Simulation summary

Task: estimate the DFT (PBEsol) result for CsKIn2F6 in R3 (+0.8% biaxial strain in the (10-10) plane).
Answer: atomic volume 19.5 A^3/atom

Q: What does DFT (PBEsol) give for BaCoSn₃ in No. 107?
A: The atomic volume is 24.5 A^3/atom.

Task: estimate the SevenNet-0 (machine-learned potential) result for Ba₃Cu₆SiGe₂ in No. 12 (+1.5% isotropic strain within the (001) plane).
Answer: atomic volume 22.4 A^3/atom

Q: What does hybrid DFT (HSE06) give for ordered In₀.₅Al₀.₅BN₂ in No. 121?
A: The atomic volume is 8.9 A^3/atom.

Q: What does DFT (r2SCAN) give for InGaCrAlO6 in R3 (spins parallel)?
A: The atomic volume is 10.0 A^3/atom.

Q: What does DFT (PBEsol) give for MnIr3Al2 in P-3m1 (at 20 GPa)?
A: The atomic volume is 12.5 A^3/atom.

Q: What does DFT-LDA give for CuC₂N₃ in No. 63?
A: The atomic volume is 11.4 A^3/atom.

Task: estimate the r²SCAN+SOC result for Ag₄Sb in No. 12.
Answer: atomic volume 19.0 A^3/atom

Q: What does hybrid DFT (HSE06) give for Pb₇S₅Se₂ in No. 12?
A: The atomic volume is 27.4 A^3/atom.

Task: estimate the DFT (r2SCAN) result for Zr₃Pt₂NiGe₃ in No. 156 (-1% isotropic strain within the (11-20) plane).
Answer: atomic volume 18.5 A^3/atom

Task: estimate the DFT (r2SCAN) result for SrPbGe₂O₆ in No. 225 (+1.5% axial strain in the [111] direction).
Answer: atomic volume 11.3 A^3/atom

Task: estimate the PET-OMat-S (machine-learned potential) result for ordered Nb₂MoSi₁.₅Ge₀.₅ in No. 71.
Answer: atomic volume 15.8 A^3/atom